{"compound": "Ag5FCl4", "space_group": "I4/mmm", "method": "WC", "formation enthalpy [eV per atom]": -0.6}
{"compound": "Ba₂LaTaO₆", "space_group": "R3̄, No. 148", "method": "DFT (r2SCAN)", "formation enthalpy [eV per atom]": -3.4}
{"compound": "C₄H₇BrINSe₂", "space_group": "Cc, No. 9", "method": "LAK", "remark": "doubtful: it includes the strain energy of another functional's geometry", "formation enthalpy [eV per atom]": -0.2}
{"compound": "TiZr3Ni4", "space_group": "Pmmm", "method": "DFT (r2SCAN)", "formation enthalpy [eV per atom]": -0.3}
{"compound": "WFe₂AuN", "space_group": "P4/mmm, No. 123", "method": "hybrid DFT (HSE06)", "remark": "not the ground state; doubtful: it includes the strain energy of another functional's geometry", "formation enthalpy [eV per atom]": 0.0}
{"compound": "V2Pd3Au3", "space_group": "Fmmm", "method": "hybrid DFT (HSE06)", "formation enthalpy [eV per atom]": -0.4}
{"compound": "Ti₃InN", "space_group": "Pm3̄m, No. 221", "method": "hybrid DFT (HSE06)", "formation enthalpy [eV per atom]": -0.9}
{"compound": "NaNbSe₂", "space_group": "P6̄m2, No. 187", "method": "DFT (r2SCAN)", "formation enthalpy [eV per atom]": -1.2}
{"compound": "CoCuAl12", "space_group": "R-3", "method": "MACE-MPA-0 (machine-learned potential)", "formation enthalpy [eV per atom]": -0.1}
{"compound": "Pt5PbGe", "space_group": "P4/mmm", "method": "DFT (r2SCAN)", "formation enthalpy [eV per atom]": -0.3}
{"compound": "WVSe4", "space_group": "Cmm2", "method": "rSCAN", "remark": "doubtful: it includes the strain energy of another functional's geometry", "formation enthalpy [eV per atom]": -0.7}
{"compound": "Y4Co4Ga", "space_group": "C2/m", "method": "DFT-PBEsol", "formation enthalpy [eV per atom]": -0.3}